{"formula": "anti-bixbyite Be₃P₂", "xc": "DFT (r2SCAN)", "hole mass (harmonic mean over directions) [m_e]": 0.267}
{"formula": "wurtzite GaP", "sg": "P63mc", "case": "-0.8% biaxial strain in the (10-10) plane", "xc": "DFT (LDA)", "hole mass (harmonic mean over directions) [m_e]": 0.230, "experimental value": "unstrained GaP (F-43m): hole mass = 0.6 m_e (single value)"}
{"formula": "Hf1 S4 Zr1", "sg": "P-3m1, #164", "xc": "LDA (VWN)", "hole mass (harmonic mean over directions) [m_e]": 0.598}
{"formula": "In2Si2O7", "sg": "C2/m", "xc": "PBE+D3", "remark": "doubtful", "hole mass (harmonic mean over directions) [m_e]": 2.124}
{"formula": "Li2 Mo1 O6 Sn1", "sg": "R-3, #148", "xc": "DFT-PBE", "hole mass (harmonic mean over directions) [m_e]": 1.773}
{"formula": "Hf1 O6 Si2", "sg": "C222, #21", "xc": "DFT (LDA)", "remark": "doubtful", "hole mass (harmonic mean over directions) [m_e]": 1.905}
{"formula": "Al1 N4 Sc2 Y1", "sg": "P1, #1", "case": "P1 order with 58% unlike pairs", "xc": "SCAN", "hole mass (harmonic mean over directions) [m_e]": 0.604}
{"formula": "Al3 As2 P1", "sg": "Imm2, #44", "xc": "DFT-PBE", "hole mass (harmonic mean over directions) [m_e]": 0.267}